Compound  Case  Method  Ru-Cl distance (breaking bond) [Å]  Ru-Cl Mayer bond order (breaking bond)  H-N distance (breaking bond) [Å]  H-N Mayer bond order (breaking bond)  Ru-N distance (forming bond) [Å]  Ru-N Mayer bond order (forming bond)
the transition state of the gas-phase protolysis RuCl4 + (CH3)3CNH2 → Ru((CH3)3CNH)Cl3 + HCl  singlet path  ωB97X-D3(BJ)  2.59  0.46  1.68  0.10  1.93  0.95